HISS run on SrC2-II in C2/c finished: calculated lowest direct band-gap energy E_dir = 4.430 eV